titanium aluminum nitride (TiAlN$_{2}$) (I4$_{1}$/amd), Mn at an interstitial site, an ordered alloy by r²SCAN => Bader charge on Mn -0.17 e, Mn site moment, m(Mn) 1.58 μ_B, Ω$_{rel}$ 20.2 Å³, minimum Mn-N distance 1.84 angstrom, minimum Mn-Al distance 2.13 angstrom, minimum Mn-Ti distance 2.28 angstrom
added nitrogen atom in amorphous TaN, in one cell, at the highest saddle of the easiest endless path, with nearby atoms Ta 1.93, Ta 1.97, Ta 1.98 Å away, without zero-point energy by PBEsol on rescaled r2SCAN geometries (remark: not checked against measurements; exchange with the host's own atoms wasn't searched, and may be easier; for H in metallic glasses such barriers are mostly above the measured ones; a learned potential made the glass) => E$_{a}$,perm (per atom, vs. N$_{2}$ gas) 1.16 eV, energy barrier to diffusion E$_{diff}$ 3.25 eV